Computed values

compound & system & theory & remark & Al 2p3/2 core-level shift from the substrate line (final-state part only) [eV] \\
\hline
AlN(0001), with three F for every four top Al atoms & surface Al atom (bonded to 3 N, and to Cl of the adsorbate; 1.7 Å below the adsorbate-free surface's top heavy atom; one of 2 alike) beside intact adsorbed HfCl4, coverage 1.00 per nm² & r²SCAN ΔSCF on r²SCAN+rVV10 geometries & its lab check passed, but had no case like this; the slab has an unscreened polarization field; a bond of the surface opens & 0.07 \\